{"compound": "Ni4GeSi3", "space_group": "Pmm2", "method": "PBEsol", "computed energy band gap [eV]": 0.00}
{"compound": "HfS4Zr", "space_group": "C2/m", "method": "PBE+D3(BJ)", "computed energy band gap [eV]": 0.73}
{"compound": "HfS4Se4Sn3", "space_group": "Pm", "system": "2D form, 1-layer", "method": "GLLB-SC", "computed energy band gap [eV]": 0.95}
{"compound": "HfN2Ti2Zr(100)", "space_group": "Cmmm", "system": "10.4 Å thick film", "method": "r2SCAN", "computed energy band gap [eV]": 0.00}
{"compound": "α-KHF2", "space_group": "I4/mcm", "method": "LDA", "computed energy band gap [eV]": 6.98}
{"compound": "NbPSe", "space_group": "Immm", "system": "(100) surface, 6.9 Å film", "method": "PBEsol", "computed energy band gap [eV]": 0.00}
{"compound": "NaPZn(100)", "space_group": "P4/nmm", "system": "6.0 Å thick film", "method": "HSEsol", "computed energy band gap [eV]": 1.10}
{"compound": "Mo2NbSi12TaTi2", "space_group": "C2", "method": "PBE", "computed energy band gap [eV]": 0.00}